Calculated properties

Task: estimate the r2SCAN+rVV10 result for monoclinic Gd<sub>3</sub>BiO<sub>3</sub>(100) with a hexagonal Si<sub>3</sub>N<sub>4</sub>(10-10) overlayer.
Answer: interface separation energy 1.92 J/m2, d<sub>min</sub> (film–substrate) 1.66 Å and interface dipole potential step ΔV 1.19 eV

Task: estimate the r2SCAN+rVV10 result for cubic Ge(100) with a palmierite-type Ba<sub>3</sub>P<sub>2</sub>O<sub>8</sub>(0001) overlayer.
Answer: interface separation energy 0.341 J/m2, d<sub>min</sub> (film–substrate) 2.00 Å and interface dipole potential step ΔV -2.13 eV

Task: estimate the r2SCAN+rVV10 result for Ru(0001) in contact with ilmenite-type ZnTiO<sub>3</sub>(10−14) (remark: this method failed a lab check: a work of adhesion's change between two substrates).
Answer: work of interfacial separation per unit area 1.63 J/m2, work of adhesion W<sub>ad</sub> (at most 2γ_metal) 1.63 J/m2 and contact angle θ 120 deg

Task: estimate the r2SCAN+rVV10 result for monoclinic TaON(100) with a rhombohedral Bi<sub>2</sub>GeTe<sub>4</sub>(0001) overlayer.
Answer: interface separation energy 0.296 J/m2, d<sub>min</sub> (film–substrate) 3.03 Å and interface dipole potential step ΔV -0.368 eV

Task: estimate the r2SCAN+rVV10 result for tetragonal BaO<sub>2</sub>(001) with a hexagonal Ti<sub>5</sub>Si<sub>3</sub>(10-10) overlayer (remark: this method failed a lab check: work of separation).
Answer: interface separation energy 6.78 J/m2

Task: estimate the r2SCAN+rVV10 result for trigonal CaZn<sub>2</sub>As<sub>2</sub>(0001) with a bcc Ta(110) overlayer (remark: this method failed a lab check: work of separation).
Answer: interface separation energy 2.37 J/m2

Task: estimate the r2SCAN+rVV10 result for F-43m CdTe(110) on Fd-3m Si(110), fit 3.
Answer: interface separation energy 1.22 J/m2, d<sub>min</sub> (film–substrate) 2.49 Å and interface dipole potential step ΔV -0.758 eV

Task: estimate the r2SCAN+rVV10 result for cubic BaSnO<sub>3</sub>(110) with a tetragonal LaOF(100) overlayer, coincidence cell 2.
Answer: interface separation energy 1.83 J/m2, d<sub>min</sub> (film–substrate) 2.05 Å and interface dipole potential step ΔV -1.27 eV